[transition-state theory on rev-vdW-DF2//r²SCAN+rVV10] clean (0001) facet of Ru, dichlorobis(cyclopentadienyl)hafnium adsorbed on a full inhibitor layer of acetic acid (bound by AcOH → C2H3O2* + ½ H2; 7.6 per nm²), less one molecule per cell,, in-plane cell area 1.57 nm², pressure of the gas 10 Pa (remark: not checked against measurements; with estimated vibrations): lg θ_eq for molecular adsorption at 250 °C, with no reactions considered = -10.8
[transition-state theory on ωB97M-V//r²SCAN+rVV10] non-crystalline HfO2 with 6.7 surface OH groups per square nanometer, tetrakis(dimethylamido)hafnium adsorbed on a full inhibitor layer of acetic acid (bound by AcOH + OH* → C2H3O2* + H2O; 6.7 per nm²), in-plane cell area 1.19 nm², pressure of the gas 10 Pa (remark: not checked against measurements; one patch of a glass that a learned potential made; with estimated vibrations): lg θ_eq for molecular adsorption at 250 °C, with no reactions considered = -11.6
[transition-state theory on ωB97M-V//r²SCAN+rVV10] Cl-terminated Si0.5Ge0.5(100)-(2×1) (one Cl per dimer atom), SiHCl3 adsorbed, in-plane cell area 1.22 nm², pressure of the gas 10 Pa (remark: not checked against measurements; one random arrangement of the alloy): lg θ_eq for molecular adsorption at 250 °C, with no reactions considered = -9.6
[transition-state theory on rev-vdW-DF2//r²SCAN+rVV10] β-Si3N4(0001) with 6.0 OH and 6.0 NH per nm², carrying the product of O-H* + Ru(EtCp)2 → O-Ru(EtCp)* + EtCpH, H2 adsorbed, in-plane cell area 1.50 nm², pressure of the gas 10 Pa (remark: not checked against measurements; includes a rearrangement of the surface; the slab has a lower form): lg θ_eq for molecular adsorption at 250 °C, with no reactions considered = -6.9
[transition-state theory on rev-vdW-DF2//r²SCAN+rVV10] non-crystalline SiO2 with 4.1 surface OH groups per square nanometer, Mo(CO)6 adsorbed on a full inhibitor layer of pivalic acid (bound by tBuCOOH + OH* → C5H9O2* + H2O; 2.8 per nm²), in-plane cell area 1.45 nm², pressure of the gas 10 Pa (remark: not checked against measurements; one patch of a glass that a learned potential made; the slab has a lower form; with estimated vibrations): lg θ_eq for molecular adsorption at 250 °C, with no reactions considered = -8.8
[transition-state theory on rev-vdW-DF2//r²SCAN+rVV10] clean (111) facet of Cu, tricarbonyl(2,3-dimethylbutadiene)ruthenium adsorbed on a full inhibitor layer of pyridine (bound by pyridine → C5H4N* + ½ H2; 4.7 per nm²), in-plane cell area 1.48 nm², pressure of the gas 10 Pa (remark: not checked against measurements; with estimated vibrations): lg θ_eq for molecular adsorption at 250 °C, with no reactions considered = -11.1
[transition-state theory on rev-vdW-DF2//r²SCAN+rVV10] bare W(110), MoO2Cl2 adsorbed on a full inhibitor layer of pyridine (bound by pyridine → C5H4N* + ½ H2; 4.7 per nm²), less one molecule per cell,, 1.48 nm² cell, gas at 10 Pa (remark: not checked against measurements; it binds more strongly between the inhibitors; the adsorbed precursor has a lower state, perhaps behind a barrier; the inhibitors move aside, over an unknown barrier; with estimated vibrations): lg θ_eq for molecular adsorption at 400 °C, with no reactions considered = 0.0
[transition-state theory on optB88-vdW//r²SCAN+rVV10] non-crystalline Al2O3 with 7.2 surface OH groups per square nanometer, MoCl5 adsorbed on a full inhibitor layer of pyrrole (bound by pyrrole + OH* → C4H4N* + H2O; 2.7 per nm²), in-plane cell area 1.11 nm², pressure of the gas 10 Pa (remark: not checked against measurements; one patch of a glass that a learned potential made; the slab has a lower form; with estimated vibrations): lg θ_eq for molecular adsorption at 400 °C, with no reactions considered = -4.5
[transition-state theory on r²SCAN+rVV10] AlN(0001) with a mixed 3:1 NH2:NH3 termination, one group on every top Al atom, (cyclopentadienyl)tris(dimethylamido)hafnium adsorbed, in-plane cell area 1.00 nm², pressure of the gas 10 Pa (remark: not checked against measurements; the polar slab has an unscreened field): lg θ_eq for molecular adsorption at 250 °C, with no reactions considered = -8.5
[transition-state theory on r²SCAN+rVV10] clean TiSi2(001) with the C54 structure, MoO2Cl2 adsorbed on a full inhibitor layer of pyridine (bound by pyridine → C5H4N* + H*; 3.8 per nm²), less one molecule per cell,, in-plane cell area 1.57 nm², pressure of the gas 10 Pa (remark: not checked against measurements; the slab has a lower form; with estimated vibrations): lg θ_eq for molecular adsorption at 400 °C, with no reactions considered = -1.6
[transition-state theory on ωB97M-V//r²SCAN+rVV10] a-Si2N2O surface with 1.7 NH2 nm⁻², 3.4 OH nm⁻² and 3.4 NH nm⁻², SiHCl3 adsorbed, in-plane cell area 1.18 nm², pressure of the gas 10 Pa (remark: not checked against measurements; includes a surface proton's move; one patch of a glass that a learned potential made; the slab has a lower form): lg θ_eq for molecular adsorption at 250 °C, with no reactions considered = -10.2
[transition-state theory on optB88-vdW//r²SCAN+rVV10] clean TiN(100) surface, bis(ethylbenzene)molybdenum adsorbed on a full inhibitor layer of trimethoxy(propyl)silane (bound by Si(nPr)(OMe)3 → SiC5H13O2* + CH3O*; 1.7 per nm²), less one molecule per cell,, in-plane cell area 1.78 nm², pressure of the gas 10 Pa (remark: not checked against measurements; its electronic state is in doubt; with estimated vibrations): lg θ_eq for molecular adsorption at 250 °C, with no reactions considered = -4.2